Simulation summary

BiGe6As in R3m, No. 160
functional: PET-OMat-S (machine-learned potential)
minimum optical phonon frequency ω_min at the Γ point (imaginary modes negative): 16.83 1/cm

Ti2V2C3 in R3m
functional: DFT-r2SCAN
volume: 10.6 Å3/atom

V-Zn-Ga compound VZnGa in P63/mmc, No. 194
functional: DFT-r2SCAN
magnetic moment per atom: 0.55 μ_B/atom

Ag-Ni-Au compound AgNi6Au in P4/mmm, No. 123
functional: DFT-r2SCAN
magnetic moment per atom: 0.46 μ_B/atom

Ru-Co-Al compound Ru2CoAl4 in P4/mmm, No. 123
functional: DFT-HSE06
formation energy from the elements: -0.61 eV per atom

Fe-Co-Ni compound FeCo4Ni4 in I4/mmm, No. 139
functional: MS1
remark: doubtful: it includes the strain energy of another functional's geometry
formation energy from the elements: -0.04 eV per atom

TiV2MoO6 in R3
functional: DFT-r2SCAN
remark: doubtful
reflectivity R(λ = 589 nm): 39.09 %
refractive index n (λ = 589 nm): 2.715
optical extinction coefficient at a wavelength of 589 nm: 2.007
refractive index n (λ = 193 nm): 2.193
optical extinction coefficient at a wavelength of 193 nm: 0.913

calcium bismuth oxide CaBi2O6 in P-31m, No. 162
functional: DFT-HSE06
volume: 14.8 Å3/atom